Calculated properties

Crystal  Space group  Theory  Result
triclinic Br8 Cu2 K1 Ru1  No. 2  r2SCAN+rVV10  m$_e$* 2.30 m0
monoclinic As6 Ca1 Y5  No. 12  r2SCAN+rVV10  wavelength at the reflectance minimum 440 nm; reflectance at the dip 28 %
VCr  Pm-3m  r²SCAN  nearest-neighbour V–Cr distance 2.55 Å
orthorhombic Al2 Ga1 Hf3 Ni1 Pt2  No. 38  r²SCAN  compression modulus 171 GPa
Ag2TcF8  C2/m  HSE06  theoretical energy gap for one spin direction 3.97 eV
triclinic Ag6 Ga1 Mg1  No. 2  r²SCAN  mean Bader effective charge Q$_B$ of Mg 1.56 e; mean Bader effective charge Q$_B$ of Ag -0.31 e; mean Bader effective charge Q$_B$ of Ga 0.29 e
PdSiS3  C2/m  r2SCAN+rVV10  m$_e$* 0.66 m0
orthorhombic Fe6 Ge6 Y1  No. 63  r²SCAN  mean Bader effective charge Q$_B$ of Y 1.60 e; mean Bader effective charge Q$_B$ of Fe 0.14 e; mean Bader effective charge Q$_B$ of Ge -0.41 e
rhombohedral Cl8 In3 Mn1 Tl3  No. 166  HSE06  theoretical minimum direct band gap 2.57 eV; theoretical E$_g$ (with SOC) 2.46 eV
Li(O2)4  R-3m  r²SCAN  wavelength at the reflectance minimum 650 nm; reflectance at the dip 3 %
orthorhombic Ag1 Ca1 Cl5 K2  No. 36  r2SCAN+rVV10  nearest-neighbour Ag–Cl distance 2.47 Å; nearest-neighbour Ca–Cl distance 2.71 Å; nearest-neighbour K–Cl distance 3.06 Å
YNiGa  P-62m  r²SCAN  yttrium 4d density of states at the Fermi energy per eV per yttrium atom 0.85; nickel 3d density of states at the Fermi energy per eV per nickel atom 0.52; gallium 4s density of states at the Fermi energy per eV per gallium atom 0.030; gallium 4p density of states at the Fermi energy per eV per gallium atom 0.69
orthorhombic Ge6 Ta1 Ti2  No. 21  r²SCAN  elastic constant C$_{11}$ 284 GPa; elastic constant C$_{12}$ 51.0 GPa; elastic constant C$_{13}$ 59.7 GPa; elastic constant C$_{22}$ 286 GPa; elastic constant C$_{23}$ 54.8 GPa; elastic constant C$_{33}$ 359 GPa
hexagonal Ca1 H6 Na1 Y1  No. 174  r2SCAN shifted to the HSE06 gap  long-wavelength refractive index 1.97; optical dielectric constant 3.88; RI at 589 nm 2.04; long-wavelength birefringence 0.010; birefringence Δn at 589 nm 0.003; ν$_d$ 19
monoclinic Ni1 O6 Ti1 Tl2  No. 12  r2SCAN+U  energy above hull (E$_{hull}$) 64 meV/atom; ρ$_{calc}$ 8.78 g/cm^3; E$_{form}$ (SOC) -1.598 eV atom⁻¹
C13H12AgN3O3  P-1  r2SCAN+rVV10  compression modulus 19 GPa